{"compound": "VWS3Te", "space_group": "Pmn21", "system": "isolated sheet, N = 2 layers", "method": "optB88-vdW", "remark": "doubtful", "work function Φ [eV]": 6.00}
{"compound": "4H-germanium", "system": "(0001) face, film thickness: 13.1 Å, termination: H", "method": "DFT (LDA)", "remark": "doubtful: it includes the strain energy of another functional's geometry", "γ (relative to bulk and molecular H2) [J/m2]": 0.213}
{"compound": "ZnMgCl4", "space_group": "P-4m2", "system": "lithium atom occupying a magnesium lattice site, on 1 of 4 sublattice sites", "method": "SevenNet-0+D3(BJ) (machine-learned potential)", "energy of substitution [eV]": 2.11}
{"compound": "Al2GaAs3", "space_group": "Imm2", "system": "(010) face, t_film = 12.1 Å", "method": "DFT-r2SCAN", "electron affinity χ [eV]": 4.04}
{"compound": "zinc-blende niobium mononitride", "method": "DFT-PBEsol", "near-Fermi-level density of states (DOS, window half-width ≈ 0.2 eV) [states/eV per atom]": 0.686, "average v_F [10⁵ m/s]": 3.827}
{"compound": "PtLi2Sb", "space_group": "F-43m", "system": "(110) face, t_film = 13.5 Å", "method": "MACE-MPA-0 (machine-learned potential)", "E_surf [J/m2]": 0.62}
{"compound": "Ga2SeS", "space_group": "P-3m1", "system": "sheet, 4 layers", "method": "HSE06@PBE", "calculated VBM–CBM gap [eV]": 2.21}
{"compound": "Al2GaSb3", "space_group": "P3m1", "system": "(11-20) face, t_film = 8.7 Å", "method": "DFT-r2SCAN", "electron affinity χ [eV]": 4.10}
{"compound": "tantalum mononitride (TaN)", "space_group": "P-62m", "system": "(10-10) face, t_film = 12.0 Å", "method": "AM05", "remark": "doubtful: the k-mesh, or the interpolation on it, may be too coarse", "near-Fermi-level density of states (DOS, window half-width ≈ 0.2 eV) [states/eV per atom]": 0.352}
{"compound": "NiMoWTi", "space_group": "F-43m", "method": "SevenNet-0 (machine-learned potential)", "ΔE_f [eV atom⁻¹]": -0.22}
{"compound": "FeB-type TiSi", "space_group": "Pnma", "system": "(100) surface, 6.5 Å film", "method": "DFT-PBE", "mean nearest-neighbour (NN) spacing [Å]": 2.451, "extent of the slab's atomic coordinates along the surface normal [Å]": 4.856, "separation of the closest pair of atoms [Å]": 2.385}
{"compound": "vacancy-ordered double perovskite cesium tin(IV) bromide", "space_group": "Fm-3m", "method": "DFT-PBEsol", "mean atomic volume [Å3/atom]": 35.1}
{"compound": "CoFe3Mn4V4Ti4", "space_group": "I4mm", "method": "SevenNet-0 (machine-learned potential)", "ΔE_f [eV atom⁻¹]": -0.34}
{"compound": "Pb2SSe", "space_group": "R-3m", "system": "Bi substituting for Pb, 1 in 14", "method": "DFT-PBEsol", "cell parameter a [Å]": 4.231, "c [Å]": 20.87, "avg. dopant–NN distance (6 neighbors) [Å]": 2.911, "atomic volume change ΔΩ/Ω_0 [%]": -0.225}
{"compound": "yttrium tantalate (YTaO4)", "space_group": "P21", "system": "(100) face, t_film = 15.3 Å", "method": "DFT-PBEsol", "ionisation energy [eV]": 6.83}
{"compound": "Al2Ga2SiGeO10", "space_group": "P1", "method": "DFT-PBE", "ΔE_f [eV atom⁻¹]": -2.32}